DFT results

With r²SCAN, we obtain for La2Pt4ZnAs3 [P-4m2] an average Bader volume per La atom of 21.1 Å^3, an average Bader volume per Pt atom of 21.8 Å^3, an average Bader volume per Zn atom of 13.1 Å^3 and an average Bader volume per As atom of 17.5 Å^3.